Simulation summary

fluorinated monoclinic HfO2(-111), with 18.3 F per nm², surface Hf atom (bonded to 4 F and 4 O; 2.2 Å below the adsorbate-free surface's top heavy atom) beside intact adsorbed SiH3(NiPr2), coverage 0.76 per nm² by r2SCAN ΔSCF on r2SCAN+rVV10 geometries (remark: its lab check passed, but had no case like this; the surface is metastable, as it has a lower form; a bond of the surface opens; less sure, as electrons probably drifted into a level that the hole pulls down; less sure for a transition metal in a compound) → Hf 4f7/2 core-level shift with respect to the substrate line 0.81 eV, final-state (screening) contribution to the Hf 4f7/2 binding energy shift from the substrate line 0.15 eV